Formula  Symmetry  Method  Result  experimental value
MnInGaAlO6  P31m  HSE06  calculated smallest direct band-gap energy Eg,dir 1.96 eV  -
Heusler Ni2ZrGa  -  isotropic Eliashberg theory in r²SCAN  r2SCAN-based critical temperature within the isotropic Migdal–Eliashberg formalism 9.1 K  superconducting temperature = 2.85 K (Heusler)